Simulation summary

Compound, Space group, Case, Theory, Remark, Result
Ti4NiPd, P4/mmm, -, HSE06, -, DOS within ~0.4 eV of E_F 0.556 states/eV per atom
ordered Sc0.5Ga0.5N, P-3m1, -, evGW@r2SCAN, -, calculated minimum direct band gap 2.294 eV
In2TeS4, C2/m, -1.5% biaxial strain parallel to (001), RS-DDH, -, calculated minimum direct band gap 2.156 eV
W3TiV2C6, P3m1, -, r2SCAN, -, DOS within ~0.4 eV of E_F 0.474 states/eV per atom
Na7SbO6, R3, -, GW (G0W0@r2SCAN), -, calculated minimum direct band gap 4.345 eV
CaPtAl, P-62m, -, vdW-DF-cx, -, ΔH_f -0.91 eV atom⁻¹
wurtzite ZnTe, P63mc, +3.38% shear strain between [1-100] and [11-20], bond-order (force field), -, strain energy 2.039 meV atom⁻¹; stress in shear 0.698 GPa
ordered Sr0.25Ca0.75Cl2, Pm-3m, -, PBEsol, -, m_e* 0.74 m_0
cubic Na3Sb, -, under uniaxial strain of +0.5% in the [001] direction, r2SCAN, -, strain energy 0.002 meV atom⁻¹; tension-positive uniaxial stress 0.001 GPa
CaGa2Se2Te2, Cccm, -, PBEsol, -, Hill-averaged shear modulus G_H 16.39 GPa; Young's modulus (Voigt–Reuss–Hill average) 42.28 GPa; polycrystalline Poisson's ratio ν (Hill average) 0.290; v_L (polycrystal) 3.293 km/s; polycrystalline shear wave velocity 1.790 km/s
TiTaCd2, P4/mmm, -, PBEsol, -, lowest q = 0 optical phonon frequency ν_opt (minus sign if imaginary) 88.96 cm^-1
Zn4TaPN6, Cm, at the lattice parameters of Zn4AsPN6, DD-r2SCANH, -, calculated minimum direct band gap 4.412 eV
CsRb2NbSe3Te, Cm, under uniaxial strain of +3% in the [010] direction, AM05, -, calculated bandgap energy 1.85 eV
ordered CdS0.8Te0.2, P3m1, -, PBEsol, -, Hill-averaged shear modulus G_H 15.48 GPa; Young's modulus (Voigt–Reuss–Hill average) 42.49 GPa; elastic tensor component C11 77.39 GPa; elastic tensor component C12 47.34 GPa; elastic tensor component C13 40.31 GPa; elastic tensor component C33 87.47 GPa
Mn3Fe2RuNi3Ga3, Imm2, -, HSE06, doubtful, excess enthalpy over a mechanical mixture of F-43m MnRuNiGa and F-43m MnFeNiGa 9.089 meV atom⁻¹
Cd3Be2S4Te, R3m, -, r2SCAN, -, m_e* 0.22 m_0
Cd3SnSeTe3, R3m, -, r2SCAN, without LO-TO splitting, top zone-centre optical mode 158 cm^-1
In6NP2As3, P3m1, -, PBEsol, -, elastic tensor component C44 24.54 GPa; polycrystalline Poisson's ratio ν (Hill average) 0.320; empirical Vickers hardness estimate 3.964 GPa; v_L (polycrystal) 4.254 km/s; polycrystalline shear wave velocity 2.189 km/s; Debye temperature Θ_D from the average sound velocity 249.6 K
ordered In0.25Ga0.25Al0.5P0.5Sb0.5, P2, +2.4% biaxial strain parallel to (001), r2SCAN, -, lowest q = 0 optical phonon frequency ν_opt (minus sign if imaginary) 62.98 cm^-1
Mg2PbSiAs4, I-4, -, r2SCAN, -, V/N 26.2 Å^3/atom
ZrSn, Cmcm, -, r2SCAN, without LO-TO splitting, top zone-centre optical mode 213 cm^-1
IrTeI, P3m1, -, LDA, -, V/N 26.2 Å^3/atom
C11b Cr2Al, -, under uniaxial strain of -2% in the [100] direction, PET-OMat-S (machine-learned potential), -, V/N 12.5 Å^3/atom
AgScO2, R-3m, -, PET-OMat-S (machine-learned potential), -, lowest q = 0 optical phonon frequency ν_opt (minus sign if imaginary) -267.2 cm^-1